compound & method & remark & spacing [Å] \\
\hline
Nb (110)/Si-terminated CoSi (111) interface & r2SCAN+rVV10 & - & 1.63 \\
Fe (110)/LaAlO$_{3}$ (10$\bar{1}$0) interface & r2SCAN+rVV10 & - & 1.32 \\
Co (0001)/Si-terminated La$_{2}$SiO$_{5}$ (010) interface & r2SCAN+rVV10 & - & 1.94 \\
Ru (0001)/ZnO (10$\bar{1}$0) interface & r2SCAN+rVV10 & - & 2.04 \\
Au(111) on HfO2(111) (baddeleyite structure) & r2SCAN+rVV10 & - & 2.11 \\
Pb (111)/Hf-terminated SrHfO$_{3}$ (010) interface & r2SCAN+rVV10 & - & 2.68 \\
Sn (100)/MoO$_{3}$ (100) interface & r2SCAN+rVV10 & - & 2.38 \\
Ir (111)/AlPO$_{4}$ (10$\bar{1}$2) interface & r2SCAN+rVV10 & - & 1.98 \\
Nb (110)/Si-terminated La$_{2}$SiO$_{5}$ (010) interface & r2SCAN+rVV10 & - & 1.62 \\
Pt (001)/BaO-terminated BaZrO$_{3}$ (001) interface & r2SCAN+rVV10 & - & 2.45 \\
CuAu(101) on KCl(001) (rock salt structure) & r2SCAN+rVV10 & - & 2.79 \\
TiN (001)/LaAlO$_{3}$ (11$\bar{2}$0) interface & r2SCAN+rVV10 & - & 2.02 \\
Pd (111)/BiOCl (001) interface & r2SCAN+rVV10 & - & 2.58 \\
Sb (0001)/InTaO$_{4}$ (010) interface & r2SCAN+rVV10 & - & 2.38 \\
CuAu (101)/AlF$_{3}$ (01$\bar{1}$2) interface & r2SCAN+rVV10 & - & 1.83 \\
Be (0001)/Pd-terminated PdCoO$_{2}$ (0001) interface & r2SCAN+rVV10 & - & 1.83 \\
CuZn(110) on Li2SiO3(100) (lithium metasilicate structure) & r2SCAN+rVV10 & - & 2.37 \\
Pd(001) on ZnGa2O4(001) (spinel structure) & r2SCAN+rVV10 & - & 1.54 \\
Co(0001) on HfO2(210) (polar orthorhombic hafnia structure) & r2SCAN+rVV10 & - & 1.70 \\
Au (111)/PbF$_{2}$ (111) interface & r2SCAN+rVV10 & - & 2.64 \\
Au (001)/Sr-terminated SrSnO$_{3}$ (010) interface & r2SCAN+rVV10 & - & 2.68 \\
W (110)/Li$_{2}$SiO$_{3}$ (100) interface & r2SCAN+rVV10 & - & 2.35 \\
Ta (110)/TeO$_{2}$ (100) interface & r2SCAN+rVV10 & the interface didn't stay intact & -0.11 \\
Tl (0001)/Y$_{2}$Si$_{2}$O$_{7}$ (111) interface & r2SCAN+rVV10 & - & 2.49 \\
Pb(001) on La2O3(0001) (A-type sesquioxide structure) & r2SCAN+rVV10 & - & 2.82 \\
Pd(001) on TaN-ended Ta2N(−12−11) (ε-Fe2N structure) & r2SCAN+rVV10 & - & 1.91 \\
Cu$_{3}$Au (111)/SrO (001) interface & r2SCAN+rVV10 & - & 2.80 \\
Zn(0001) on Ta2O5(111) (B-type pentoxide structure) & r2SCAN+rVV10 & - & 2.27 \\
Pd (111)/LiCl (110) interface & r2SCAN+rVV10 & - & 2.45 \\
CuPd (110)/LaScO$_{3}$ (001) interface & r2SCAN+rVV10 & - & 2.00 \\
Cu (111)/MgO (110) interface & r2SCAN+rVV10 & - & 2.20 \\
AgMg(110) on MgF2(100) (rutile structure) & r2SCAN+rVV10 & - & 2.19 \\